First-principles data

GaP (100)/SrN2O6 (100) heterojunction | r2SCAN+rVV10 with HSE06 band edges | valence offset (film less substrate): 4.16 eV | conduction offset (film less substrate): 0.59 eV
Cr (110) coating on Ta2Si (112) | r2SCAN+rVV10 | work of separation: 4.07 J/m² | work of adhesion (at most twice the metal's surface energy): 4.07 J/m² | contact angle: 73 degrees | spacing: 2.04 Å
Ti2CCl2/single-layer GaSe contact | r2SCAN+rVV10 with HSE06 band edges (remark: this method failed a lab check: a barrier's change between two contacts, against spectra) | electron barrier: 1.349 eV | hole barrier: 1.639 eV
Al0.125Ga0.875P/Al0.25Ga0.75P on GaP(001) | HSE06 + spin-orbit coupling | electron barrier from the first layer into the second: -0.077 eV | hole barrier from the first layer into the second: 0.073 eV | computed first layer's gap: 2.230 eV | computed second layer's gap: 2.226 eV
Au(111) on YAlO3(010) (orthorhombic perovskite structure) | r2SCAN+rVV10 | spacing: 1.80 Å
monoclinic MoO2 (010) grown on CdTe (100) | r2SCAN+rVV10 | shortest distance across: 2.22 Å | interface dipole: 1.25 eV
ScSi on Si(001), with segregated Zr | r2SCAN with HSE06 band edges (remark: this method failed its lab check) | electron barrier: 0.27 eV | hole barrier: 0.85 eV
La (111) coating on TaB (101) | r2SCAN+rVV10 | work of separation: 3.06 J/m² | work of adhesion (at most twice the metal's surface energy): 1.70 J/m² | contact angle: 0 degrees | spacing: 2.21 Å